Calculated properties

formula	case	functional	remark	binding energy Eb of the hafnium 4f7/2 level with respect to the vacuum level of the surface without adsorbates (calibrated to one measured line) [eV]
amorphous HfO2 with 6.7 F atoms/nm²	surface Hf atom (bonded to 4 O and 2 F, and to O of the adsorbate; 3.4 Å below the adsorbate-free surface's top heavy atom) beside reacted MoO2Cl2 (split into ClMoO2 (on Hf and O) and Cl (on Hf)), surface coverage 0.84 nm⁻²	HSE06 ΔSCF on r²SCAN+rVV10 geometries	its lab check passed, but had no case like this; one small patch, and a learned potential made the glass; the surface is metastable, as it has a lower form; its calibration, in a metal, may not carry over; other products may be lower; less sure for a transition metal in a compound	22.75